Computed values

According to r²SCAN, La₂MgCu in P4/mmm, No. 123 has an average Bader charge of La of 0.92 e, an average Bader charge of Mg of -0.46 e and an average Bader charge of Cu of -1.39 e.
According to r2SCAN+rVV10 shifted to the HSE06 gap, C₂₀H₁₁F₂NO₂ in P1̄, No. 2 has a refractive index n (λ → ∞) of 1.91, a high-frequency dielectric constant of 3.67, a n(589 nm) of 2.04, a Δn(λ → ∞) of 0.670, a birefringence value (Δn) at λ = 589 nm of 0.833 and an Abbe value of 6.7.